ωB97X-D3(BJ) run on gas-phase Rh(C2H4)2(acac) + PH3 oxidative addition yielding RhH(C2H4)2(acac)(PH2), acac: acetylacetonate finished: Hirshfeld stockholder charge of the first reactant's rhodium atom = 0.36 e, bond distance d(P–H) (reactant 2, reacting bond) = 1.42 Å, BO_Mayer(P–H) of the reacting bond in reactant 2 = 0.98, phosphorus partial charge in reactant 2 (Hirshfeld scheme) = 0.02 e